When InxGa1−xAs (x = 0.5)/In0.375Al0.5625Ga0.0625As, pseudomorphic on InP(001) is calculated with HSE06 + SOC, the electron barrier from the first layer into the second is 0.564 eV, the hole barrier from the first layer into the second is 0.265 eV, the calculated first layer's gap is 0.652 eV and the calculated second layer's gap is 1.48 eV.
When In0.125Ga0.875As/Al0.0625Ga0.9375As0.4375P0.5625 on GaAs(001) is calculated with HSE06 + SOC, the electron barrier from the first layer into the second is 0.383 eV, the hole barrier from the first layer into the second is 0.255 eV, the calculated first layer's gap is 1.09 eV and the calculated second layer's gap is 1.73 eV.